A Si-on-Ge substitution (Si(Ge)) in LaCu₃Ge₂ [P6₃/mmc] (substitution level 1/12) was studied in MS1, where its average DOS within approximately ±0.4 eV of the Fermi level equals 0.379 states/eV per atom.

Within MS0, a Fe-on-Ni substitution (Fe(Ni)) in CuAl2-type Ta₂Ni (substitution level 1/8) is found to have an average DOS within approximately ±0.4 eV of the Fermi level of 0.891 states/eV per atom.

Pb substituting for Ta in Ta2Si [I4/mcm] (1 in 16) was studied in r2SCAN+rVV10, where its average DOS within approximately ±0.4 eV of the Fermi level equals 0.529 states/eV per atom.

Within DFT-HSE06, a Li-on-Al substitution (Li(Al)) in CaF2-type platinum dialuminide (substitution level 1/16) is found to have an average DOS within approximately ±0.4 eV of the Fermi level of 0.338 states/eV per atom.